half-Heusler MgPtSb(111) surface
functional: r2SCAN
surface energy: 0.90 J/m²

monoclinic tin(II) tetrachloroaluminate(11-1) surface in C2/c
functional: r2SCAN+rVV10
surface energy: 0.15 J/m²

rhombohedral Sc5N4(10-17) surface in R-3m
functional: r2SCAN
surface energy: 1.51 J/m²

Cs2Se in Pnma, (011) surface
functional: r2SCAN+rVV10
surface energy: 0.28 J/m²

orthorhombic WFeB(102) surface in Pnma
functional: r2SCAN
surface energy: 3.23 J/m²

monoclinic RuPSe(100) surface in P2_1/c
functional: r2SCAN
surface energy: 0.72 J/m²

rhombohedral Nb3Mo3SnGe(2-1-13) surface in R3
functional: r2SCAN
surface energy: 2.41 J/m²

Fe4Co3Ge in R-3m, (10-14) surface
functional: r2SCAN
surface energy: 1.95 J/m²

orthorhombic LaIrCu(101) surface in Imma
functional: r2SCAN
surface energy: 1.26 J/m²

cubic Cs2HgTe(111) surface in Fm-3m
functional: r2SCAN+rVV10
surface energy: 0.25 J/m²

orthorhombic BaPdS2(010) surface in Cmcm
functional: r2SCAN+rVV10
surface energy: 0.59 J/m²

monoclinic Cu2CdGeTeSe3(100) surface in Cm
functional: r2SCAN+rVV10
remark: may be polar
surface energy: 0.57 J/m²

LN-type zinc metatitanate(11-26) surface
functional: r2SCAN+U
surface energy: 1.32 J/m²

monoclinic Tl3ScSe3(20-1) surface in P2_1/m
functional: r2SCAN+rVV10
surface energy: 0.29 J/m²

monoclinic YSc3S6(30-1) surface in P2_1/m
functional: r2SCAN+rVV10
surface energy: 0.73 J/m²

orthorhombic ScVP(102) surface in Pnma
functional: r2SCAN
surface energy: 1.90 J/m²

LaMg4Cu in P-62m, (11-20) surface
functional: r2SCAN
surface energy: 0.91 J/m²

FeP3O9 in Cc, (11-1) surface
functional: r2SCAN+U
remark: perhaps lowered by a distortion
surface energy: 1.00 J/m²

monoclinic RePO5(110) surface in C2/c
functional: r2SCAN
surface energy: 0.80 J/m²

monoclinic niobium(IV) bromide(023) surface in C2/m
functional: r2SCAN+rVV10
surface energy: 0.25 J/m²

bcc wolfram(110) surface
functional: r2SCAN
surface energy: 3.54 J/m²
experimental value: W (Im-3m): mean surface energy 2.8 J/m² (solid-vapor surface)

Sc5Ga2Sb in I4/mcm, (105) surface
functional: r2SCAN+rVV10
surface energy: 1.36 J/m²

Hf3ZnN in Cmcm, (130) surface
functional: r2SCAN+rVV10
surface energy: 2.21 J/m²

orthorhombic SrPtSn(201) surface in Pnma
functional: r2SCAN
surface energy: 0.87 J/m²